Compound  System  Theory  Mean Cu-S bond length between added atoms and the substrate [Å]
S adatom on fcc Cu(100), one per surface cell  102 Å² surface supercell  DFT (r2SCAN)  2.26